We ran r2SCAN+rVV10 on the 180° domain wall on (010) in polar orthorhombic (Pca21) ZrO$_{2}$ (tetragonal pattern unchanged across the wall, polar layers staggered by half a cell, nonpolar axes a and b strained by 0% and -1.5%, respectively) (remark: not checked against measurements) and found that its DW energy is 316.5 mJ/m², its DW motion barrier for a uniform one-step displacement of the whole wall, O confined to its cation tetrahedron is 55.3 mJ/m², its critical field for rigid domain-wall motion at 0 K with oxygen remaining in its cation tetrahedron is 3.0 MV/cm, its ΔP across the wall (O staying in its cation tetrahedron) is 113.4 μC/cm² and its lattice expansion perpendicular to the wall plane is 10 pm.
When the 180° wall between polar domains on the (11$\bar{2}$0) plane of wurtzite Al$_{0.750}$Mg$_{0.125}$Zr$_{0.125}$N (armchair IDB, one random alloy configuration, 240 sites) is calculated with r2SCAN+rVV10 (remark: not checked against measurements), the DW energy is 261 mJ/m² and the mean domain-wall motion barrier (rigid planar wall, one step) is 187 mJ/m².
We ran LDA on r2SCAN+rVV10 geometries on the 180° wall between polar domains on the (11$\bar{2}$0) plane of wurtzite AgI (a-plane (armchair) inversion domain boundary, -3% basal-plane biaxial strain) (remark: not checked against measurements; the cell's two walls may interact; a lower form on the path isn't counted) and found that its DW energy is 8.9 mJ/m² and its domain-wall migration barrier per unit area is 58.9 mJ/m².
When the 180° wall between polar domains on the (10$\bar{1}$0) plane of wurtzite AlN (zigzag IDB*, +5% biaxial strain in the c-plane) is calculated with HSE06 on r2SCAN+rVV10 geometries (remark: not checked against measurements), the DW energy is 190.4 mJ/m² and the domain-wall migration barrier per unit area is 293.3 mJ/m².
We ran r²SCAN on the 180° domain wall on (100) in polar orthorhombic (Pca21) HfO2 (with the tetragonal pattern kept and the polar layers in register, at +1% biaxial strain across the polar axis) (remark: not checked against measurements) and found that its DW energy is 219.7 mJ/m², its DW motion barrier for a uniform one-step displacement of the whole wall, O confined to its cation tetrahedron is 124.3 mJ/m² and its ΔP across the wall (O staying in its cation tetrahedron) is 96.6 μC/cm².
We ran r2SCAN+rVV10 on the 180° domain wall on (11-20) in wurtzite Ga0.933Sc0.067N (the armchair inversion boundary, one random arrangement of 240 sites) (remark: not checked against measurements) and found that its DW energy is 362 mJ/m² and its mean domain-wall motion barrier (rigid planar wall, one step) is 299 mJ/m².
When the 180° wall between polar domains on the (10$\bar{1}$0) plane of wurtzite Al$_{0.750}$Gd$_{0.250}$N (IDB* zigzag wall, one random alloy configuration, 216-site supercell) is calculated with PBEsol on r2SCAN+rVV10 geometries (remark: not checked against measurements), the DW energy is 111 mJ/m² and the mean domain-wall motion barrier (rigid planar wall, one step) is 395 mJ/m².
We ran LDA on r2SCAN+rVV10 geometries on the 180° domain wall on (010) in polar orthorhombic (Pca21) Zr$_{0.75}$Hf$_{0.25}$O$_{2}$ (with the tetragonal pattern reversed and the polar layers in register, which is locally Pbca, cations ordered with one Hf in each 12-atom cell) (remark: not checked against measurements) and found that its DW energy is -29.6 mJ/m² and its barrier for the whole wall to move one step with oxygen crossing the cation plane is 221.2 mJ/m².